Calculated properties

HfCl4 adsorbed on a full inhibitor layer of aniline (bound by aniline → C6H6N* + H*; 1.7 per nm²), less one molecule per cell, on clean, unfunctionalized surface of amorphous HfO2 (simulation cell cross-section 1.19 nm²) was studied in transition-state theory on r2SCAN+rVV10 (remark: not checked against measurements; one patch of a glass that a learned potential made; the reference layer relaxed to a lower form; with estimated vibrations), where its molecular desorption activation energy from the local Arrhenius slope at 250 °C equals 2.99 eV, its log10(ν_des / s⁻¹) for desorption of the intact molecule at 250 °C equals 17.1, its decadic logarithm of the molecular desorption rate constant in s⁻¹ at 150 °C equals -18.5, its decadic logarithm of the molecular desorption rate constant in s⁻¹ at 250 °C equals -11.7 and its decadic logarithm of the molecular desorption rate constant in s⁻¹ at 350 °C equals -7.1.
The reaction [C6H5O]* + MoO2Cl2 → Cl* + [C6H5O]MoO2Cl at a full inhibitor layer of phenol (bound by phenol + OH* → C6H5O* + H2O; 4.1 per nm²) on OH-terminated amorphous SiO2 (4.1 OH nm⁻²) (simulation cell cross-section 1.45 nm²) was studied in r2SCAN+rVV10 (remark: one patch of a glass that a learned potential made; the slab has a lower form), where its reacting Mo-O distance at the transition state equals 2.03 Å, its reacting Cl-Si distance at the transition state equals 2.15 Å, its reacting Mo-Cl distance at the transition state equals 2.68 Å and its reacting O-Si distance at the transition state equals 2.14 Å.
Within RPBE//r2SCAN+rVV10, an inhibitor layer of 2,2,6,6-tetramethyl-3,5-heptanedione (enol) (bound by Hthd → C11H19O2* + ½ H2) on clean TiN (100) facet (simulation cell cross-section 1.78 nm²) (remark: r2SCAN+rVV10 missed its lab check on layers' densities and losses) is found to have a reaction energy per additional molecule on increasing the coverage from 0 to 0.6 nm⁻² of -0.73 eV.
Within rev-vdW-DF2//r2SCAN+rVV10, H2 adsorbed on amorphous Si3N4 with 4.3 NH2 and 4.3 NH per nm², carrying the product of N-H* + MoCp2H2 → N-MoH2(C5H5)* + CpH (simulation cell cross-section 1.16 nm²) (remark: not checked against measurements; includes a rearrangement of the surface; one patch of a glass that a learned potential made; the slab has a lower form) is found to have an energy of molecular adsorption, with negative values meaning bound of -0.19 eV.
The reaction Hf(NMe2)4 → Hf(NMe2)3* + NMe2* (Hf(NMe2)4 = tetrakis(dimethylamido)hafnium) at a full inhibitor layer of (dimethylamino)dimethyl(octyl)silane (bound by SiMe2(nOct)(NMe2) → SiC12H28N* + ½ H2; 1.9 per nm²), less one molecule per cell, on bare Ru(0001) surface (1.57 nm² supercell, gas pressure 10 Pa) was studied in transition-state theory on r2SCAN+rVV10 (remark: not checked against measurements; the reference layer relaxed to a lower form; with estimated vibrations), where its log10 of the attempt frequency for reaction from the adsorbed state in s⁻¹ at 250 °C equals 8.6 and its log10 of the forward rate constant from the adsorbed state (s⁻¹) at 250 °C equals -5.1.
Within transition-state theory on rev-vdW-DF2//r2SCAN+rVV10, tetrakis(dimethylamido)hafnium adsorbed on a full inhibitor layer of tris(dimethylamino)(methyl)silane (bound by SiMe(NMe2)3 → SiC5H15N2* + C2H6N*; 1.3 per nm²) on bare W(110) surface (1.48 nm² supercell, gas pressure 10 Pa) (remark: not checked against measurements; the inhibitors move aside, over an unknown barrier; with estimated vibrations) is found to have a log10 of the equilibrium fractional coverage by the intact molecule at 250 °C, ignoring reactions of -8.4.
The reaction Mn(EtCp)2 → C14H17Mn* + H* (by C-H scission; Mn(EtCp)2 = bis(ethylcyclopentadienyl)manganese) on bare Cu(111) (0.88 nm² cell) was studied in r2SCAN+rVV10 (remark: this method missed its lab check on barriers; crowded by its periodic images; includes a change of spin, on which the methods differ by about 1 eV), where its E_TS − E_IS, with the adsorbed state as initial state (IS) equals 0.91 eV.
The reaction [C8H11O2Si]* + Mo(CO)6 → [C8H11O2Si]Mo(CO)5* + CO at a full inhibitor layer of trimethoxy(phenyl)silane (bound by SiPh(OMe)3 + H* → SiC8H11O2* + CH4O; 1.8 per nm²), less one molecule per cell, on amorphous Al2O3 with 7.2 OH per nm² (1.11 nm² cell, gas at 10 Pa) was studied in transition-state theory on rev-vdW-DF2//r2SCAN+rVV10 (remark: not checked against measurements; one patch of a glass that a learned potential made; the slab has a lower form; with estimated vibrations), where its log10 of the net turnover frequency in s⁻¹ at 150 °C, neglecting competing reactions equals -10.5, its log10 of the net turnover frequency in s⁻¹ at 250 °C, neglecting competing reactions equals -8.6 and its log10 of the net turnover frequency in s⁻¹ at 350 °C, neglecting competing reactions equals -7.3.